Calculated properties

| Formula | Space group | Theory | Computed lowest direct bandgap [eV] | measured |
|---|---|---|---|---|
| BiO(IO3) | Pca21 | BEEF-vdW | 2.79 | - |
| matlockite-type SrClF | P4/nmm | optB88-vdW | 5.92 | - |
| Tl₆SI₄ | P4/mnc | PBE0 | 2.97 | band gap = 2.04 eV (direct) |
| tetragonal zircon BiVO4 | I41/amd | HSEsol | 3.72 | - |